Computed values

Task: estimate the r2SCAN result for Ni3Sn4 (C2/m) (Ni3Sn4-type structure, axes b < c < a, β = 105°, in shear on (010) along [001], other stresses relaxed).
Answer: ρv² of the slowest elastic wave under 21% shear strain 1.4 GPa

Task: estimate the r2SCAN result for WC (P-6m2) (WC-type structure, under hydrostatic tension).
Answer: smallest elastic wave modulus under an average linear strain of 8% 125.6 GPa and smallest elastic wave modulus under an average linear strain of 10% 91.6 GPa

Q: What does r2SCAN give for NbAl3 (I4/mmm) (D022 structure, in uniaxial strain normal to (100), lateral lattice held) (remark: past the first instability in r2SCAN)?
A: The ρv² of the slowest elastic wave at 18% elongation is 10.1 GPa and the ρv² of the slowest elastic wave at 21% elongation is -7.4 GPa.

Task: estimate the r2SCAN result for IrSi (Pnma) (MnP-type phase, cell edges b < a < c, stretched along [010] with zero transverse and shear stresses).
Answer: ρv² of the slowest elastic wave at 15% elongation 21.8 GPa